Computed values

At the rev-vdW-DF2 level, the band of the O-H stretch of weakly hydrogen-bonded OH bonded to Si (the higher in wavenumber of 2 such; 2 modes per cell) at the reacting site before the step O-H* + SiMe3(NMe2) → O-SiMe3* + HNMe2 on α-cristobalite SiO₂(101) surface with 4.9 single silanol groups per nm² (1.6 nm² supercell) (remark: such values missed their lab check in r2SCAN+rVV10) shows an intensity-weighted band centre (harmonic) of 3623 cm-1.